First-principles data

r2SCAN meta-GGA run on Dy2OS2 (space group Pnma) (remark: 4f moments left out) finished: net magnetization = 0.00 μ_B/atom
r2SCAN+U run on honeycomb layered Co2Na3SbO6 (remark: the magnetic order is undecided) finished: net magnetization = 0.50 μ_B/atom
HSE06+D3 run on Ga2InN3 (space group Cmc21) finished: net magnetization = 0.00 μ_B/atom
r2SCAN+rVV10 run on In2S3 (diindium trisulfide) (space group I41md) finished: net magnetization = 0.00 μ_B/atom
HSE06 hybrid DFT run on GeSi7 (space group R3m) finished: net magnetization = 0.00 μ_B/atom
r2SCAN meta-GGA run on Th2Ni7 (space group R-3m) (remark: the magnetic order is undecided) finished: net magnetization = 0.08 μ_B/atom
r2SCAN meta-GGA run on Ni4LiO5 (space group C2/m) finished: net magnetization = 0.00 μ_B/atom
r2SCAN meta-GGA run on Al2GaP3 (space group P3m1) finished: net magnetization = 0.00 μ_B/atom
r2SCAN+rVV10 run on Sn3Se (space group Pmm2) finished: net magnetization = 0.00 μ_B/atom
r2SCAN meta-GGA run on tetragonal BiOCl (space group P4/nmm) finished: net magnetization = 0.00 μ_B/atom
r2SCAN meta-GGA run on AlZn2CaSi (space group Imm2) finished: net magnetization = 0.00 μ_B/atom
r2SCAN meta-GGA run on InCa (space group I4/mmm) finished: net magnetization = 0.00 μ_B/atom
HSE06 hybrid DFT run on K2LiTa6O24P3 (space group P1) finished: net magnetization = 0.00 μ_B/atom
DFT (PBEsol) run on Hf16PbBa15O48 (space group Cm) finished: net magnetization = 0.00 μ_B/atom
HSE06 hybrid DFT run on CaHfO3 (space group I4/mcm) finished: net magnetization = 0.00 μ_B/atom
r2SCAN+rVV10 run on InBi3S6 (space group P21/m) finished: net magnetization = 0.00 μ_B/atom
rev-vdW-DF2 run on ZrSe5 (space group Cmcm) finished: net magnetization = 0.00 μ_B/atom
r2SCAN meta-GGA run on Ir2NbTi3 (space group Cmmm) finished: net magnetization = 0.00 μ_B/atom
r2SCAN+rVV10 run on LiGaS2 (lithium gallium disulfide) (space group I-42d) finished: net magnetization = 0.00 μ_B/atom
r2SCAN+rVV10 run on CdAg5Mg2 (space group P4/mmm) finished: net magnetization = 0.00 μ_B/atom
HSE06 hybrid DFT run on dolomite-type BaTi(BO3)2 (space group R-3) finished: net magnetization = 0.00 μ_B/atom
r2SCAN meta-GGA run on RhHo2Ge2 (space group C2/m) (remark: 4f moments left out) finished: net magnetization = 0.00 μ_B/atom
r2SCAN meta-GGA run on In2Ru (space group Fm-3m) finished: net magnetization = 0.00 μ_B/atom
r2SCAN meta-GGA run on BePd6Ca2 (space group Fm-3m) finished: net magnetization = 0.00 μ_B/atom